Computed values

compound & case & method & remark & reaction free energy at 25 °C [kJ/mol] \\
\hline
solution reaction H₂O₂ + ZrF₃(OSi(OH)₃) → ZrF₃(OOH) + Si(OH)₄ (solvent: water) & 1 M in pure H2O, no dissociation, no explicit solvent waters & LC-ωPBE-D3(BJ)/SMD//B3LYP-D4 & checked against only a few measurements & 7.4 \\
solution reaction HF + Si(OH)₃(CH₂Si(OH)₃) → Si(OH)₃(CH₃) + SiF(OH)₃ (solvent: water) & 1 M in pure H2O, no dissociation, no explicit solvent waters & r²SCAN-D4/SMD//B3LYP-D4 & checked against only a few measurements; the continuum hydrates HF too weakly & -132.6 \\